Calculated properties

| compound | system | method | remark | trap level Et − Ev (+1/0) [eV] | trap depth Ec − Et (+1/0) [eV] |
|---|---|---|---|---|---|
| zinc-blende boron phosphide | sulfur incorporated on the phosphorus sublattice | r2SCAN with HSE06 band edges | further charges may be stable | 1.91 | 0.05 |